Crystal; System; Theory; Remark; Result
V on W's site in amorphous W2N; mean over sites; r2SCAN; "not checked against measurements; a learned potential made the glass; sites were chosen for an easy hop of the host's atom"; "binding energy to a neighboring W vacancy (positive = attractive) -0.11 eV; migration barrier into a neighboring W vacancy 1.13 eV; relative activation energy for vacancy hopping vs W (barrier difference less binding) -0.45 eV"
Bi-for-W substitution in amorphous WN; mean across local environments, one per site; r2SCAN; "not checked against measurements; a learned potential made the glass; some hops differ from the host atom's; only 2 sites gave a value; sites were chosen for an easy hop of the host's atom"; binding energy to a neighboring W vacancy (positive = attractive) 1.06 eV
Ta-for-W substitution in amorphous WSi₂; mean across local environments, one per site; r2SCAN; "not checked against measurements; a learned potential made the glass; sites were chosen for an easy hop of the host's atom"; "binding energy to a neighboring W vacancy (positive = attractive) -0.11 eV; migration barrier into a neighboring W vacancy 1.84 eV; relative activation energy for vacancy hopping vs W (barrier difference less binding) -0.40 eV"
Al-for-W substitution in amorphous Ru₄₆W₂₈N₂₆; mean across local environments, one per site; RPBE on r²SCAN geometries; "not checked against measurements; a learned potential made the glass; only 1 site gave a value; sites were chosen for an easy hop of the host's atom"; binding energy to a neighboring W vacancy (positive = attractive) 0.24 eV
Sn-for-W substitution in amorphous W₂C; mean across local environments, one per site; PBEsol on r²SCAN geometries; "not checked against measurements; a learned potential made the glass; some hops differ from the host atom's; only 2 sites gave a value; sites were chosen for an easy hop of the host's atom"; binding energy to a neighboring W vacancy (positive = attractive) 0.13 eV
Li-for-W substitution in amorphous WN; mean across local environments, one per site; RPBE on r²SCAN geometries; "not checked against measurements; a learned potential made the glass; only 1 site gave a value; sites were chosen for an easy hop of the host's atom"; binding energy to a neighboring W vacancy (positive = attractive) -0.62 eV
Ru on W's site in amorphous WN; mean over sites; r2SCAN; "not checked against measurements; a learned potential made the glass; some hops differ from the host atom's; sites were chosen for an easy hop of the host's atom"; "binding energy to a neighboring W vacancy (positive = attractive) -0.23 eV; relative activation energy for vacancy hopping vs W (barrier difference less binding) -0.26 eV"
Al on W's site in amorphous W2C; mean over sites; r2SCAN; "not checked against measurements; a learned potential made the glass; only 1 site gave a value; sites were chosen for an easy hop of the host's atom"; "binding energy to a neighboring W vacancy (positive = attractive) -0.77 eV; migration barrier into a neighboring W vacancy 0.55 eV; relative activation energy for vacancy hopping vs W (barrier difference less binding) 0.30 eV"